With hybrid DFT (HSE06), we obtain for Sb substituting for Ti in L12 TiPd3 [Pm-3m] (1 in 8) (remark: doubtful: it includes the strain energy of another functional's geometry) a ΔE<sub>sub</sub> of 0.83 eV.

With DFT (PBEsol), we obtain for Ca<sub>6</sub>CoNiMn<sub>2</sub>O<sub>12</sub> [R32] (remark: not the ground state) a spectral reflectance at 589 nm of 18.56 %, a refractive index n (λ = 589 nm) of 2.506, an imaginary part of the refractive index at 589 nm of 0.133, a refractive index n (λ = 193 nm) of 1.923 and an imaginary part of the refractive index at 193 nm of 1.057.

Calculations on Si on the Ge site (Si<sub>Ge</sub>) (site 1 of 5) in Ti<sub>4</sub>GaGe<sub>7</sub> [C2] (1 in 28) with WC (remark: doubtful: it includes the strain energy of another functional's geometry) yield a ΔE<sub>sub</sub> of -0.12 eV.

With PET-OMat-S (machine-learned potential), we obtain for HfCo<sub>2</sub>P<sub>2</sub> [P-3m1] a mean atomic volume of 13.9 Å³ per atom.

With PET-OMat-S (machine-learned potential), we obtain for a (001) slab of HfCoSi<sub>2</sub> [Cmcm] (5.8 Å film) a surface energy σ of 1.54 J m⁻².

Calculations on Cs2Cd2SnTe4 [C2/m] with hybrid DFT (HSE06) yield a lattice parameter along the a axis of 17.41 Å, a length of lattice vector b of 4.712 Å, a unit-cell edge length c of 9.019 Å, a D<sub>calc</sub> of 5.296 g/cm^3, an avg. NN distance r<sub>NN</sub> of 3.104 Å and a cell angle beta (conventional cell) of 108.4 degrees.

Calculations on Rh<sub>2</sub>NiSe<sub>6</sub> [P-1] with DFT (PBEsol) yield a mean atomic volume of 18.2 Å³ per atom.

Calculations on the (110) surface of Ta2WMo3N4 [P4mm] (8.5 Å film) with DFT (r2SCAN) yield a surface energy σ of 2.23 J m⁻².